Simulation summary

Calculations on Tl2TaNbSe4 in P-6m2 with DFT (r2SCAN) yield an E_f of -0.8 eV atom⁻¹.
Calculations on Mg2SBr2 in #164 with r2SCAN+rVV10 yield an E_f of -1.7 eV atom⁻¹.